Computed values

Within PET-OMat-S (machine-learned potential), the (110) surface of D03 Ta3W (Fm-3m) (6.9 Å film) is found to have a γ_surf of 2.5 J/m². Within GGA-PBEsol, a (110)-oriented tetragonal Y₅Bi₄Se surface (I4/m, #87) (20.6 Å film) is found to have a γ_surf of 0.9 J/m². a (010)-oriented monoclinic Pb₅SnS₆ surface (C2/m, #12) (12.5 Å film) was studied in CHGNet 0.3.0 (machine-learned potential), where its γ_surf equals 0.2 J/m². Within HSE, a (001)-oriented orthorhombic BaCrO₄ surface (Cmcm, #63) (7.9 Å film) is found to have a γ_surf of 0.2 J/m². Within PET-MAD-S 1.6 (machine-learned potential), a (110)-oriented tetragonal ZrW₄Mo₅ surface (P4/mmm, #123) (4.5 Å film) is found to have a γ_surf of 2.9 J/m². Within GGA-PBEsol, the (10-11) surface of Y2C electride (R-3m) (15.2 Å film) is found to have a γ_surf of 1.3 J/m². a (101̄0)-oriented rhombohedral Sc₂S₃ surface (R3̄c, #167) (3.7 Å film) was studied in HSE, where its γ_surf equals 0.5 J/m². Within HSE, the (100) surface of Pd4AuSn (C2/m) (12.5 Å film) (remark: doubtful: it includes the strain energy of another functional's geometry) is found to have a γ_surf of 1.3 J/m². The (11-20) surface of AuAg4In (P3m1) (7.4 Å film) was studied in DFT-LDA (remark: doubtful: it includes the strain energy of another functional's geometry), where its γ_surf equals 1.2 J/m². a (001)-oriented tetragonal Rh₂Pt surface (I4/mmm, #139) (11.5 Å film) was studied in r²SCAN, where its γ_surf equals 2.9 J/m². Within HSE, a (100)-oriented tetragonal Hf₂ZrNbN₄ surface (I4̄m2, #119) (11.2 Å film) (remark: doubtful: it includes the strain energy of another functional's geometry) is found to have a γ_surf of 1.5 J/m². Within r²SCAN, a (101̄0)-oriented hexagonal ZrRhGa surface (P6̄2m, #189) (18.7 Å film) is found to have a γ_surf of 2.1 J/m². a (112̄0)-oriented rhombohedral SrCaNI surface (R3̄m, #166) (3.9 Å film) was studied in r²SCAN, where its γ_surf equals 0.4 J/m². a (100)-oriented tetragonal NbMn₄P₂ surface (P4₂/mnm, #136) (6.7 Å film) was studied in MACE-MPA-0 (machine-learned potential), where its γ_surf equals 1.9 J/m². The (110) surface of MgNi2H3 (Cmce) (8.0 Å film) was studied in PET-OMat-S (machine-learned potential), where its γ_surf equals 0.8 J/m². Within GGA-PBEsol, a (101)-oriented tetragonal NbMo₄ surface (I4/m, #87) (8.6 Å film) is found to have a γ_surf of 3.4 J/m². The (11-20) surface of VHfNbC3 (P3m1) (9.4 Å film) was studied in r²SCAN+rVV10+SOC (remark: doubtful: it includes the strain energy of another functional's geometry), where its γ_surf equals 3.7 J/m². Within GGA-PBEsol, a (100)-oriented orthorhombic SrCa₂Zn₂ surface (Cmmm, #65) (8.8 Å film) is found to have a γ_surf of 0.7 J/m². Within r²SCAN+D3(BJ)+SOC, a (100)-oriented orthorhombic CdHg₄SSe₄ surface (Imm2, #44) (8.6 Å film) (remark: doubtful: it includes the strain energy of another functional's geometry) is found to have a γ_surf of 0.3 J/m². Within r²SCAN+rVV10+SOC, a (100)-oriented tetragonal BaIr₂As₂ surface (I4/mmm, #139) (6.1 Å film) (remark: doubtful: it includes the strain energy of another functional's geometry) is found to have a γ_surf of 1.3 J/m². Within vdW-DF3-opt1, a (100)-oriented monoclinic KTlS surface (P2₁/m, #11) (11.1 Å film) (remark: doubtful: it includes the strain energy of another functional's geometry) is found to have a γ_surf of 0.3 J/m². The (100) surface of SrPd2InSn (P4/nmm) (9.3 Å film) was studied in r²SCAN, where its γ_surf equals 0.9 J/m². Within r²SCAN, a (100)-oriented tetragonal CaPd₂SiP surface (I4mm, #107) (8.2 Å film) is found to have a γ_surf of 1.2 J/m². Within DFT-LDA, a (101̄0)-oriented rhombohedral Ti₂Ni₃Cu₃ surface (R32, #155) (9.8 Å film) (remark: doubtful: it includes the strain energy of another functional's geometry) is found to have a γ_surf of 2.7 J/m².